Cu substituting for Pt in La3Pt2Zn4 (C2/m) (1 in 6) was studied in r2SCAN, where its density of states within about 0.4 eV of the Fermi level equals 0.727 states/eV per atom. Sc2Pd3Au4 (C2/m) was studied in HSE12, where its calculated band gap equals 0.0 eV. Within PBEsol, the (100) face of BaSe<sub>2</sub>S (P-42<sub>1</sub>m, no. 113) (film thickness 3.5 Å) is found to have a calculated band gap of 0.8 eV. scandium copper silver selenide (Sc<sub>3</sub>Cu<sub>2</sub>AgSe<sub>6</sub>) (P-31m, no. 162) was studied in TASK, where its hole mass (harmonic mean over directions) equals 0.359 m_e.